First-principles data

Formula; Symmetry; System; Method; Remark; γ_surf [J m⁻²]
ordered Rb0.8K0.2I(110) surface; I4/mmm, no. 139; 14.5 Å slab; DFT-r2SCAN; -; 0.10
V2TaNb2C5(110) surface; C2/m, no. 12; 11.6 Å slab; DFT-r2SCAN; -; 3.14
Mg2GeSi2O8; C2/m; (001) surface, 22.9 Å film; optB88-vdW; doubtful: it includes the strain energy of another functional's geometry; 1.92
ScAgTe2(001) surface; P-421m, no. 113; 13.7 Å slab; DFT-PBEsol; -; 0.30
Ti5C4O(001) surface; Immm, no. 71; 22.8 Å slab; DFT-HSE06; doubtful: it includes the strain energy of another functional's geometry; 3.66
Pb3SSe2(010) surface; C2/c, no. 15; 6.4 Å slab; SevenNet-l3i5 (machine-learned potential); -; 0.51
YNi2Zn4; P42/mnm; (001) surface, 10.1 Å film; MACE-MPA-0 (machine-learned potential); -; 1.27
TiNb2Mo3(010) surface; Amm2, no. 38; 6.8 Å slab; AM05; doubtful: it includes the strain energy of another functional's geometry; 2.83
Pt5Ni(010) surface; Cmmm, no. 65; 17.4 Å slab; optB86b-vdW; doubtful: it includes the strain energy of another functional's geometry; 2.15
Rb2OsCl4Br2(101) surface; I4/mmm, no. 139; 11.6 Å slab; DFT-r2SCAN; -; 0.07
ZrRhGa; P-62m; (10-10) surface, 6.2 Å film; PET-OMat-S (machine-learned potential); -; 1.74
Au4Ag3Sn2(100) surface; C2/m, no. 12; 8.7 Å slab; MS1; doubtful: it includes the strain energy of another functional's geometry; 0.60